First-principles data

Crystal	Space group	Case	Functional	Remark	Result
ZrO2	#137	Ru replacing Zr	r2SCAN	this charge state isn't settled	Bader charge on Ru for defect charge state q = 0 1.90 e
tetragonal perovskite TiBaO3	-	Ru in an interstitial position	r2SCAN	the perfect host is probably unstable at 0 K	Bader charge on Ru for defect charge state q = +4 1.61 e; Bader charge on Ru for defect charge state q = +3 1.36 e; Bader charge on Ru for defect charge state q = +2 1.03 e; Bader charge on Ru for defect charge state q = +1 0.72 e; Bader charge on Ru for defect charge state q = 0 0.46 e
ZnTe	-	Ru replacing Zn	r2SCAN+rVV10	-	Bader charge on Ru for defect charge state q = +2 0.14 e; Bader charge on Ru for defect charge state q = +1 0.15 e; Bader charge on Ru for defect charge state q = 0 0.14 e; Bader charge on Ru for defect charge state q = -1 0.08 e
GaSb	-	Ru in an interstitial position	r2SCAN+rVV10	the guest may have taken a host atom's site	Bader charge on Ru for defect charge state q = +1 -0.38 e
sinoite (Si2ON2)	-	Ru replacing Si	r2SCAN	-	Bader charge on Ru for defect charge state q = +1 1.67 e; Bader charge on Ru for defect charge state q = 0 1.48 e; Bader charge on Ru for defect charge state q = -1 1.26 e; Bader charge on Ru for defect charge state q = -3 0.45 e; Bader charge on Ru for defect charge state q = -4 0.19 e
YAl3N4	Cm	Ru on Al's site, an ordered alloy, on the 2a site with 4 N neighbours at a mean 1.95 Å	r2SCAN	this charge state isn't settled	Bader charge on Ru for defect charge state q = -2 0.38 e
Ru(0001) slab with an adatom	-	added Ru atom (originally bonded to 3 Ru) carrying 1 acac, 1.57 nm² surface cell	r2SCAN+rVV10	its electronic state is in doubt	Bader charge q of the ruthenium atom 0.52 e; total ligand charge by Bader partitioning -0.57 e; distance the Ru atom is displaced outwards 0.00 Å; minimum bond length of the Ru atom to the surface 2.35 Å; number of surface atoms still bonded to the Ru atom 3
macedonite (TiPbO3)	-	Ru replacing Ti	r2SCAN	-	Bader charge on Ru for defect charge state q = +2 2.23 e; Bader charge on Ru for defect charge state q = +1 2.11 e; Bader charge on Ru for defect charge state q = 0 1.87 e; Bader charge on Ru for defect charge state q = -1 1.62 e; Bader charge on Ru for defect charge state q = -2 1.35 e